LaAlTa2O8 [Cmmm]
functional: mBEEF
hole mass (harmonic mean over directions): 2.980 m_e

CaInMgZn3 [I4/mmm, tetragonal]
functional: HSE06 hybrid DFT
calculated band gap: 0.0 eV

rhombohedral Se [R-3], at 2 GPa
functional: vdW-DF3-opt2
remark: without LO-TO splitting
top optical phonon: 198 cm-1
measured: Se (trigonal, P3121) at ambient pressure: highest zone-centre phonon 237 cm⁻¹ (A1 mode, Raman scattering)

MgZnTe2 [Pmc21], +2.4% biaxial strain in the (100) plane, other dimensions held
functional: DFT (PBEsol)
calculated band gap: 1.4 eV